1. 4H-SiC, Ge atom occupying a C lattice site, hexagonal C position in the 4H lattice, charge q = +2, 2 unpaired e⁻, free-carrier scattering omitted, defects at 1E20/cm3, directional avg.: PBEsol (partly with r2SCAN force constants) + T-matrix and Boltzmann transport (remark: the same calculation in r2SCAN missed its lab check on dopants that give free carriers; the defect's scattering is probably a little low; leaves out scattering by the defect's spin or reorientation; rough, as its electronic state depends on the k-points; the force constants are rough; sensitive to a small gap between the defect's levels) lattice thermal conductivity at 200 K 119 W/(m K), lattice thermal conductivity at 400 K 74.2 W/(m K), lattice thermal conductivity at 600 K 57.2 W/(m K)
2. diamond (C), substitutional O dopant, 1 × 10²⁰ cm⁻³ defects in the +1 charge state, 1 unpaired electron each, excluding scattering by free carriers: PBEsol (partly with r2SCAN force constants) + T-matrix and Boltzmann transport (remark: the same calculation in r2SCAN missed its lab check on dopants that give free carriers; leaves out scattering by the defect's spin or reorientation; from a small supercell, whose images affect the defect strongly) lattice thermal conductivity at 200 K 1840 W/(m K), lattice thermal conductivity at 400 K 634 W/(m K), lattice thermal conductivity at 600 K 487 W/(m K)
3. alpha-Al2O3 in R-3c, rhombohedral, Mo atom occupying an Al lattice site, q = +3, defect density 1×10²⁰ cm⁻³, without phonon-carrier scattering, orientational average: r2SCAN + T-matrix and Boltzmann transport (remark: this method missed its lab check on dopants that give free carriers; the defect's scattering is probably a little low; may not be converged in the phonon mesh) lattice thermal conductivity at 200 K 41.1 W/(m K), lattice thermal conductivity at 400 K 20.0 W/(m K), lattice thermal conductivity at 600 K 14.0 W/(m K)
4. wurtzite AlN in P63mc, Li on Al's site, neutral, 2 unpaired electrons, 1e20 defects/cm³, averaged over directions: PBEsol (partly with r2SCAN force constants) + T-matrix and Boltzmann transport (remark: the same calculation in r2SCAN missed its lab check; leaves out scattering by the defect's spin or reorientation; the change in the bonds probably reaches beyond the atoms calculated; rough, as its electronic state depends on the k-points; sensitive to a small gap between the defect's levels) lattice thermal conductivity at 200 K 181 W/(m K), lattice thermal conductivity at 400 K 102 W/(m K), lattice thermal conductivity at 600 K 74.1 W/(m K)
5. β-Ga2O3 in C2/m, monoclinic, interstitial Li, q = +1, defect density 1×10²⁰ cm⁻³, without phonon-carrier scattering, orientational average: HSE06 (partly with r2SCAN force constants) + T-matrix and Boltzmann transport (remark: the same calculation in r2SCAN missed its lab check on dopants that give free carriers; the defect's scattering is probably a little low) lattice thermal conductivity at 200 K 22.8 W/(m K), lattice thermal conductivity at 400 K 10.7 W/(m K), lattice thermal conductivity at 600 K 7.14 W/(m K)
6. cubic GaAs, interstitial Mo, defect conc. 1E20/cm³, charge 0: r2SCAN + T-matrix and Boltzmann transport (remark: this method missed its lab check) lattice thermal conductivity at 200 K 29.5 W/(m K), lattice thermal conductivity at 400 K 17.3 W/(m K), lattice thermal conductivity at 600 K 12.5 W/(m K)
7. diamond cubic Si in Fd-3m, cubic, substitutional N dopant, 1E20 defects/cm3 of charge -1, N relaxes away from the ideal site, phonon scattering by carriers not included: PBEsol (partly with r2SCAN force constants) + T-matrix and Boltzmann transport (remark: the same calculation in r2SCAN missed its lab check on dopants that give free carriers; from a small supercell, whose images affect the defect strongly; sensitive to a small gap between the defect's levels) lattice thermal conductivity at 200 K 72.8 W/(m K), lattice thermal conductivity at 400 K 41.7 W/(m K), lattice thermal conductivity at 600 K 30.2 W/(m K)